Computed values

cesium sodium indium oxide Cs2Na3InO4 [P2_1/c] by r²SCAN => electron effective mass for density of states calculations 0.37 m_e, conduction-band effective DOS at 300 K 5.6e+18 per cm³, energy distance from the lowest conduction band to the next 1.16 eV, mh* 4.9 m_e, valence-band density-of-states effective mass 12 m_e, effective density of states at the valence band edge at 300 K 9.9e+20 per cm³
UVF6 [Fm-3m] by r2SCAN+U => electron effective mass for density of states calculations 20 m_e, conduction-band effective DOS at 300 K 2.2e+21 per cm³, ΔE to next CB (same spin) 0.00 eV, energy distance to the bottom of the conduction band of opposite spin 0.77 eV, mh* 13 m_e, valence-band density-of-states effective mass 14 m_e